When MnTe2O5 in Pbcn is calculated with r2SCAN with spin–orbit coupling, the orbital moments (spins along a, Mn) is 0.002 μB and the orbital moments (spins along c, Mn) is 0.003 μB.
We ran r2SCAN with spin–orbit coupling on MnAu4Zn2 in I4/mmm and found that its orbital moments (spins along c, Mn) is 0.001 μB and its orbital moments (spins along a, Mn) is -0.018 μB.
When Ni4PtAl in C2/m is calculated with r2SCAN with spin–orbit coupling, the orbital moments (spins along [104], Pt) is 0.037 μB.
We ran r2SCAN with spin–orbit coupling on V2CrFe in P4/mmm and found that its orbital moments (spins along c, Cr) is -0.005 μB, its orbital moments (spins along c, Fe) is 0.041 μB, its orbital moments (spins along a, Cr) is -0.004 μB and its orbital moments (spins along a, Fe) is 0.040 μB.